Calculated properties

With r2SCAN+D3(BJ), we obtain for MgAu2GeS4 (space group No. 82) a calculated Eg of 0.66 eV.
Calculations on MgScCu2Ga2 (space group P-3m1) with LDA+SOC yield a DOS within ~0.2 eV of EF of 0.449 states/eV per atom.